GGA-PBEsol run on Ba4SO3 [P-43m] (remark: doubtful) finished: hole mass (harmonic mean over directions) = 3.179 m_e
vdW-DF2 run on AsSe₂ [C2/m], 2D slab, number of layers: 2 finished: hole mass (harmonic mean over directions) = 0.266 m_e
LDA run on Br₂FKSn [P2₁/m], 2D slab, 1 ML finished: hole mass (harmonic mean over directions) = 1.104 m_e
r2SCAN+rVV10 run on Mg₂Nb₂O₇ [C2/m] finished: hole mass (harmonic mean over directions) = 1.496 m_e